DFT results

Compound & Case & Functional & Remark & Energy of the heaped or upright form less the flat-lying form [eV] \\
\hline
cluster of 3 Ir atoms on Mo(110) & unreacted with the surface & RPBE & the same calculation in r2SCAN+rVV10 missed its lab check & 2.89 \\
Ti cluster with 4 atoms on a free-standing MoS2 single layer containing V_S at one in 16 top S sites & unreacted with the surface & rev-vdW-DF2 & the same calculation in r2SCAN+rVV10 missed its lab check; rests on an intact structure that is metastable against reacting with the surface; the flat form isn't level & 0.96 \\
a 6-atom Al cluster on α-cristobalite SiO2(101) with 4.9 single silanols per nm² & unreacted with the surface & rev-vdW-DF2 & the same calculation in r2SCAN+rVV10 missed its lab check; may include a change of the surface itself; rests on an intact structure that is metastable against reacting with the surface; the flat form isn't level & -0.66 \\
cluster of 6 Au atoms on Cu(100) & unreacted with the surface & RPBE & the same calculation in r2SCAN+rVV10 missed its lab check; a larger cell may hold a lower, longer shape & 0.62 \\
a 2-atom Rh cluster on TiN(111), with a full layer of NH in the places of the next N & unreacted with the surface & r2SCAN+rVV10 & this method missed its lab check; rests on an intact structure that is metastable against reacting with the surface; an idealized termination; the flat form isn't level & 0.34 \\
Al_4 on 2D hexagonal BN (monolayer) & unreacted with the surface & HSE06+D3(BJ)//r2SCAN+rVV10 & the same calculation in r2SCAN+rVV10 missed its lab check & -0.06 \\
cluster of 4 Bi atoms on Si(111) terminated by a single H on each top Si atom & unreacted with the surface & rev-vdW-DF2 & the same calculation in r2SCAN+rVV10 missed its lab check; the flat form isn't level & -1.62 \\
Ti_6 on clean distorted-cubic TaN(100) & unreacted with the surface & r2SCAN+rVV10 & this method missed its lab check; a larger cell may hold a lower, longer shape; rests on an intact structure that is metastable against reacting with the surface; the slab's magnetism may be an artefact; a soft, vacancy-free slab, unlike the real crystal & 1.33 \\